Formula; Symmetry; Case; Theory; Result
Pd₁₅CuBeBi₇; P1, #1; -; r2SCAN; "ρ_calc 12.09 g/cm3; E_compound − E_competing phases 74 meV per atom; cohesion energy 3.77 eV/atom; DOS at EF 0.37 per eV per atom"
Sr₇Ag₂₄BeF₄₈; Cm, #8; -; r2SCAN; volume 16.7 Å^3/atom
CaSO₃; P-3, #147; -; HSE06; calculated bandgap 4.30 eV
Sr3B2N4; Cmmm; Na on Sr's site; the study of a defect (r2SCAN, against HSE06's band edges, with one trapped carrier's self-interaction removed); E_f(defect) at EF = (EV + EC)/2 for the most favorable chemical potentials 1.31 eV
Si₃O₅S; C2/m, #12; -; r2SCAN+rVV10; "ρ_calc 1.86 g/cm3; E_compound − E_competing phases 92 meV per atom; cohesion energy 6.11 eV/atom"
LiGaAl₂As₂Se₂; P-4m2, #115; germanium at the arsenic position; the study of a defect (r2SCAN+rVV10, against HSE06's band edges, with one trapped carrier's self-interaction removed); E_f(defect) at EF = (EV + EC)/2 for the most favorable chemical potentials 0.66 eV
Ti₆Ru₆OsAl(14-50); R-3, #148; -; r2SCAN; surface energy 2.86 J/m^2
LiYCuAl; F-43m; -; r2SCAN; "ρ_calc 4.53 g/cm3; E_compound − E_competing phases 7 meV per atom; cohesion energy 3.65 eV/atom; DOS at EF 0.11 per eV per atom"
Mn₂Ni₃Si; P6₃/mmc, #194; -; r2SCAN; formation energy from the elements -0.44 eV/atom
Mg₅Ti₃O₈; P-6m2, #187; -; HSE06; calculated bandgap 1.71 eV
orthorhombic CsSnBr₃(101); -; -; r2SCAN+rVV10; surface energy 0.20 J/m^2
CdSn2O5; Cmcm; -; HSE06; "calculated lowest direct bandgap 2.32 eV; calculated band gap with SOC 2.14 eV; ρ_calc 6.38 g/cm3; E_compound − E_competing phases 73 meV per atom"
GeTaSe₂; P-6m2, #187; -; r2SCAN+rVV10; formation energy from the elements -0.49 eV/atom
Nb₃Se₂S₄(110); P4₂/n, #86; -; PBEsol; surface energy 0.54 J/m^2
SrNiGa2Ge; I4mm; -; r2SCAN; bulk modulus 77 GPa
KTl₃(SeO₃)₂; C2/m, #12; nitrogen at the oxygen position; r2SCAN, against HSE06's band edges; "ionization energy of the deepest defect level, measured from the nearer band edge 1.40 eV; acceptor level above the VBM 1.40 eV; classical barrier for nonradiative carrier capture 0.76 eV; acceptor PL peak energy 1.51 eV"